Simulation summary

- hexagonal vanadium(III) nitride (VN) in P-62m, no. 189: DFT (PBE) DOS at the Fermi level 0.312 states/eV per atom, E − E(WC-type) 152.3 meV/atom
- ZrRuN2 in R-3m, +2% biaxial strain in the (0001) plane, other dimensions held: PET-OMAD-S+D3(BJ) (machine-learned potential) (remark: without LO-TO splitting) top zone-centre optical mode 581 cm⁻¹
- TiGe2 in Cmcm: SCAN (remark: doubtful: it includes the strain energy of another functional's geometry) relative total energy (Fddd phase taken as zero) 7.15 meV/atom
- trigonal PbSi5C5Sn in P3m1, no. 156, at 2 GPa: DFT (LDA) cell volume per atom 12.9 Å3/atom
- half-Heusler BiNiLu, biaxial ε_∥ = -0.5%, (001) plane: DFT (PBEsol) lowest optical phonon frequency at Γ (imaginary shown as negative) 131.9 cm⁻¹
- rhombohedral ordered Sc0.4Ga0.4Al0.2N in R3m, no. 160: DFT (LDA) cell volume per atom 9.7 Å3/atom
- hexagonal NbNaS2 in P6_3/mmc, no. 194, biaxial ε_∥ = +3%, (10-10) plane: HSE06@PBE calculated direct gap E_g,dir 1.595 eV
- CaMn3Ir4O12 in Im-3: PBE+U largest local magnetic moment (spin contribution) 4.220 Bohr magnetons
- hexagonal TlMo3Te3 in P6_3/m, no. 176: DFT (PBEsol) lattice parameter along the a axis 9.392 Å, c lattice constant 4.560 Å, volumetric mass density 8.342 g/cm³, ⟨d_NN⟩ 2.831 Å, shortest Mo–neighbor distance in the first coordination shell 2.639 Å, maximum first-shell Mo–neighbour separation r_max 2.846 Å [experiment: a = 9.428, c = 4.583 Å (Tl2Mo6Se6 type, single crystal, X-ray diffraction)]
- orthorhombic Ti2PbBaO6 in Pmm2, no. 25, -1% uniaxial deformation along [001]: DFT (PBEsol) (remark: doubtful) m_h* (harmonic average over directions) 0.884 m0
- trigonal ZrSnS2Se2 in P3m1, no. 156: optB88-vdW cell volume per atom 24.6 Å3/atom
- cubic Fe4LuP12 in Im-3, no. 204: DFT (r2SCAN) (remark: doubtful) electronic DOS in a window of about ±0.4 eV centered on the Fermi energy 0.262 states/eV per atom